DFT results

HfTi2VO8 (Pmmm), -3% uniaxial strain along [001], other dimensions held by GGA-PBEsol => average nearest-neighbor distance ⟨d_NN⟩ 1.933 Å, shortest O–neighbor distance in the first coordination shell 1.899 Å, distance from oxygen to the furthest atom in its first coordination sphere 2.021 Å